HSE06 on r²SCAN geometries run on SiC in P63mc, P on C's site at the C core of the basal 90° Shockley partial, 4H polytype, Burgers vector 1/3⟨1-100⟩, line along ⟨11-20⟩, glide plane (0001), core structure: glide set, with the single-period reconstruction, one defect per 12.3 Å of line (remark: the same calculation in r2SCAN missed its lab check in Si; the clean core has a lower form, which was corrected for; the core shifts or is rebuilt, so it depends on the defects' spacing) finished: segregation energy to the dislocation with EF at VBM + 0.51 eV, sign chosen so that positive means attraction = 1.74 eV, segregation energy to the dislocation with EF at VBM + 2.61 eV, sign chosen so that positive means attraction = 2.36 eV
PBEsol run on Co in P6₃/mmc, hexagonal, triaxial tension, σ1 = σ2 = σ3 (remark: past the first instability in PBEsol) finished: volumetric strain at 20% mean normal strain = 72.8 %
RPBE//rev-vdW-DF2 run on surface reaction CoH(PF₃)₄(ads) → Co(PF₃)₄(ads) + H(ads) on Co/Si-terminated CoSi(100) with 14.1 Si adatoms per nm², 1.56 nm² of surface per periodic cell (remark: the surface itself rearranges) finished: TS energy vs. gas-phase reactant = 0.73 eV
rev-vdW-DF2//r²SCAN+rVV10 run on (OH + H)/Si₀.₅Ge₀.₅(100) (one Si–OH and one Ge–H per dimer, alternate sides of the row), etch step (*Ge)2(*GeH)Si(OH) + HCl(g) → (*Ge)2SiCl(OH) + *GeH2 (HCl breaking the Si-Ge dimer bond), attack on the 2.46 Å bond of the Si with pre-reaction bonds to O (1.66 Å) and Ge (2.39, 2.39, 2.46 Å), in a cell of 1.22 nm² (remark: not checked against measurements; one random arrangement of the alloy) finished: E_ads of the reactant (negative if bound) = -0.46 eV, reaction energy from separated reactants to product = -0.93 eV
r2SCAN run on amorphous oxide with a metal composition of In:Ga:Zn = 2:1:3, O atom (bonded to 2 In, 1 Ga and 1 Zn at 1.87 to 2.20 Å), non-defective cell, melt-quench realization 4 (remark: such values missed their lab check; a learned potential made the glass) finished: nuclear quadrupole coupling constant C_Q of ¹⁷O = 2.65 MHz, electric-field-gradient (EFG) asymmetry η = 0.86
HSE06 run on HfSiO4 in I41/amd, Mn on Hf's site, net spin 4 μB at charge +1 and 3 μB at charge 0 (remark: the spin is unsure) finished: donor level (+1/0) above Ev = 0.59 eV, donor level (+1/0) below Ec = 6.65 eV
r2SCAN run on h-BN in P63/mmc, Si on B's site next to a vacancy of B, at the measured lattice, charge -2 finished: Bader charge of one N atom 0.8 Å from the defect center = -2.22 e, Bader charge of one B atom 1.8 Å from the defect center = 2.23 e, Bader charge of one B atom 2.2 Å from the defect center = 2.24 e, Bader charge of one N atom 2.3 Å from the defect center = -2.13 e, Bader charge of one N atom 2.4 Å from the defect center = -2.26 e, Bader charge of one N atom 2.6 Å from the defect center = -2.26 e
HSE06 run on ordered Hf₀.₅Zr₀.₅O₂ in Pc, monoclinic, Sc–vacancy complex (Sc_Hf–V_O), at an O site coordinated by 2 Hf and 1 Zr (mean distance 2.11 Å), magnetic moment 1 μB in charge state +2 and 0 μB in charge state +1 (remark: from an extrapolated curve; such values missed their lab check) finished: Franck–Condon relaxation energy in charge state +2 after a vertical transition from charge state +1 = 1.10 eV, Huang–Rhys factor for lattice relaxation after the charge-state change +1 → +2, evaluated in charge state +2 = 29
r²SCAN+rVV10 run on GaN(0001), with NH2 on three in four of the top Ga atoms and NH3 on the rest, after adsorbing 7.6 HF per nm², 1.05 nm² cell (remark: the polar slab has an unscreened field) finished: mean net atomic charge (Bader) of added F with 1 Ga neighbors = -0.78 e, d_F-Ga (avg.), added F bound to 1 Ga = 1.810 angstrom
B3LYP-D4/C-PCM run on first transition state in the aqueous cleavage of the Si-C bond of SiF3-C2H5 (a cluster model of a low-k film, as made or after a plasma) by HF, 3 further explicit waters, etchant at 1 mol/L, associative path; at this point: Si-F forms and H transfer finished: Si–C distance to the leaving group = 1.842 angstrom, imaginary-mode frequency νi (magnitude) = 216 cm^-1, forming Si–F bond distance = 2.320 angstrom, angle between the incoming and leaving groups at the reaction center = 85 °
binary-encounter-Bethe (BEB) theory on G0W0 levels//ωB97X-D3(BJ) run on gaseous OsO3F2, name: difluorotrioxoosmium (remark: not checked against measurements) finished: peak total electron-impact ionisation cross-section = 10.8 Å², peak position of the electron-impact ionization cross section = 107 eV
PBEsol run on a-InGaZnO₄ with 6.9 surface OH sites per nm², band of the bend of OH bonded to Ga (one mode per cell) at the reacting site after the step O-H* + O-AlCl2* → (O)2AlCl* + HCl (earlier: AlCl3 monomer binds at O-H and loses Cl as HCl), cell covering 1.2 square nanometres (remark: such values missed their lab check in r2SCAN+rVV10; one small patch, and a learned potential made the glass; other bonds also changed, which the equation doesn't show; the product may have lower forms) finished: harmonic frequency ω = 825 cm^-1
r2SCAN run on three-coordinated Si bonded to one Ge, one O and one Si near the interface of HfO₂/SiO₂ on Si₀.₇₅Ge₀.₂₅(001) biaxially strained to Si, 0.6 Å into the Si0.75Ge0.25 from interface 1, the upper (001) face of Si0.75Ge0.25 against SiO2, total charge 0, reaction: Si-H + H2S → Si-SH + H2 (remark: one path at one site in one model; an end point may not be fully relaxed; the reactants have a lower arrangement; the products have a lower arrangement; not checked against measurements) finished: reaction energy = 1.27 eV
HSE06 on r²SCAN geometries run on amorphous InZnO_x (In/Zn = 1/3), O atom (bonded to 1 In and 3 Zn; 3.74 Å from the defect) at an O vacancy (charge +2; the missing O was bonded to 2 In and 1 Zn; nearest metals In at 2.4 Å, In at 2.4 Å, Zn at 2.7 Å, Zn at 3.0 Å and Zn at 3.4 Å) (remark: such values missed their lab check; a learned potential made the glass) finished: nuclear quadrupole coupling constant C_Q of ¹⁷O = 2.82 MHz
dielectric-dependent range-separated hybrid r²SCAN run on an adatom of S on free-standing monolayer 1T-HfS2 (remark: one charge is never the lowest in HSE06 (negative U); such values missed their lab check) finished: acceptor level (0/-1) above Ev = 2.74 eV, acceptor level (0/-1) below Ec = 0.32 eV, double acceptor level (-1/-2) above Ev = 2.31 eV, double acceptor level (-1/-2) below Ec = 0.75 eV
HISS run on monoclinic ZrO₂ in P2₁/c, monoclinic, Pd-for-Zr substitution, spin-polarized, total moment 2 μB at charge state +2 and 1 μB at charge state +1, not the lowest-energy structure but a metastable one at charge state +2 (remark: the same atoms are lower as another defect; the host also self-traps holes; from an extrapolated curve; such barriers missed their lab check, and real ones can be far lower) finished: classical h⁺ capture barrier (CCD curve crossing, q_initial = +1) = 0.07 eV, Eb (Marcus), hole capture, q = +1 = 0.07 eV